Calculated properties

At the PBE0@PBE level, the KLiZnS2(100) surface in I-4m2 (3.9-Å-thick slab) shows a calculated band gap of 4.42 eV.